DFT results

r2SCAN gives the Mg₂WO₅(001) surface (Cmcm) (Mg-terminated, with O beneath) a specific surface energy of 0.7 J/m^2.

r2SCAN+rVV10 gives the In₂SnBi₂(113) surface (C2/m) (terminated by In (out of InBi), with Bi (out of InBi) and In beneath) a specific surface energy of 0.5 J/m^2.

r2SCAN gives the (010) surface of CaMgB14 (Imma) (ending in half a plane of CaMg over B) a specific surface energy of 2.4 J/m^2.

r2SCAN gives the wolframite-type indium vanadate(11-1) surface (terminated by 2 O, with O beneath) a specific surface energy of 0.8 J/m^2.

r2SCAN predicts that the Sr₂RuO₅(101) surface (Pnma) (terminated by 2 O, with Sr, O and Sr₂RuO₃ beneath) has a specific surface energy of 0.5 J/m^2.

r2SCAN predicts that the PdGe₂(111) surface (Fm-3m) (Ge-terminated, with Pd beneath) has a specific surface energy of 0.7 J/m^2.

r2SCAN predicts that the Ca₄PdO₆(11-20) surface (R-3c) (Ca₂O₂-terminated, with Ca beneath) has a specific surface energy of 1.0 J/m^2.

r2SCAN+rVV10 predicts that the Na₃HoCl₆(10-1) surface (P2₁/c) (Cl-terminated, with Cl and Cl beneath) has a specific surface energy of 0.5 J/m^2.

r2SCAN gives the BaPtAsO₆(0001) surface (P312) (terminated by half a layer of Ba, with 3 O beneath) a specific surface energy of 0.9 J/m^2.

r2SCAN predicts that the CaWON₂(110) surface (Pmc2₁) (O-terminated, with N beneath) has a specific surface energy of 0.9 J/m^2.

r2SCAN+rVV10 predicts that the (100) facet of emplectite (BiCuS₂) (S-terminated, with S and Bi₂Cu₂ beneath) has a specific surface energy of 0.6 J/m^2.

r2SCAN gives the TlFe₂S₂(150) surface (Cmcm) (S-terminated, with TlFe₂ beneath) a specific surface energy of 0.5 J/m^2.

r2SCAN predicts that the (010) surface of BaCu4S3 (Cmcm) (ending in Ba over 2 S) has a specific surface energy of 0.5 J/m^2.

r2SCAN gives the YAsS(010) surface (Pnma) (YAsS-terminated, with YAsS beneath) a specific surface energy of 1.0 J/m^2.

r2SCAN gives the Ca₂NiAl₃(10-10) surface (P6₃/mmc) (Ca₂Al-terminated, with 2 Al beneath) a specific surface energy of 0.9 J/m^2.

r2SCAN predicts that the titanium phosphide(0001) surface (P6₃/mmc) (terminated by half a layer of P, with Ti beneath) has a specific surface energy of 2.2 J/m^2.

r2SCAN+rVV10 gives the gadolinium ditelluride(100) surface (P4/nmm) (GdTe₂-terminated, with GdTe₂ beneath) a specific surface energy of 0.7 J/m^2.

r2SCAN+rVV10 predicts that the antimony selenide(0001) surface (R-3c) (Sb-terminated, with 3 Se beneath) has a specific surface energy of 0.2 J/m^2.

r2SCAN predicts that the (100) surface of CaMgAg (Pnma) (ending in Ag over Mg) has a specific surface energy of 0.9 J/m^2.

r2SCAN gives the titanium(III) sulfide(0001) surface (R-3) (terminated by half a layer of Ti, with 3 S beneath) a specific surface energy of 0.8 J/m^2.

r2SCAN predicts that the LaNi₂Ge₂(101) surface (I4/mmm) (Ge-terminated, with Ni beneath) has a specific surface energy of 1.3 J/m^2.

r2SCAN+U predicts that the NiV₂Te₂O₁₀(101) surface (P-1) (O-terminated, with half a layer of Te and O beneath) has a specific surface energy of 0.6 J/m^2.

r2SCAN gives the monoclinic barium bismuthate(111) surface (C2/m) (O-terminated, with O and O beneath) a specific surface energy of 0.6 J/m^2.

r2SCAN predicts that the CeMg₂Ni₉(10-11) surface (R-3m) (terminated by half a layer of Ce, with Ni beneath) has a specific surface energy of 1.9 J/m^2.

r2SCAN predicts that the (10-10) surface of Nb3VSe6 (P6322) (ending in half a plane of Nb2Se4 over Nb2VSe4) has a specific surface energy of 1.2 J/m^2.

r2SCAN gives the (11-20) surface of YbHgSn (P63mc) (ending in YbHgSn over YbHgSn) a specific surface energy of 0.8 J/m^2.

r2SCAN gives the Y₃Co(001) surface (Pnma) (Co-terminated, with Y beneath) a specific surface energy of 1.1 J/m^2.

r2SCAN gives the (10-11) surface of C14 ZrAl2 (P63/mmc) (ending in half a plane of Al over 2 Al) a specific surface energy of 1.9 J/m^2.

r2SCAN predicts that the hollandite KCr₄O₈(110) surface (terminated by half a layer of K, with O beneath) has a specific surface energy of 0.9 J/m^2.

r2SCAN gives the BaFe₂Al₉(11-20) surface (P6/mmm) (terminated by half a layer of Al, with 2 Al and BaFe₂Al₃ beneath) a specific surface energy of 1.3 J/m^2.

r2SCAN predicts that the Heusler YCu₂In(110) surface (YCu₂In-terminated, with YCu₂In beneath) has a specific surface energy of 1.3 J/m^2.

r2SCAN+U predicts that the (100) surface of WMo2O6 (P42/mnm) (ending in O over 2 O) has a specific surface energy of 1.5 J/m^2.